First-principles data

Calculations on Rh(acac)(CO)₂(ads) on Rh(111) (acac: acetylacetonate) with rev-vdW-DF2 yield a shortest rhodium-rhodium bond from adsorbate to surface of 2.50 Å, a smallest bond length between C of the adsorbate and Rh of the surface of 1.94 Å, a smallest bond length between O of the adsorbate and Rh of the surface of 2.25 Å, a longest C-C bond length in the adsorbate of 1.51 Å, a largest Rh-O bond length inside the adsorbate of 2.19 Å and a largest C-O bond length inside the adsorbate of 1.34 Å.